crystal  symmetry  case  method  typical Sn–Sn nearest-neighbor distance [angstrom]  typical nearest-neighbor distance from Sn to Ta [angstrom]  typical Ta–Ta nearest-neighbor distance [angstrom]
tantalum metal  Im-3m  randomly distributed substitutional Sn on Ta sites, 12.0 for every 100 atomic sites of the perfect crystal  PBEsol  3.28  2.85  2.78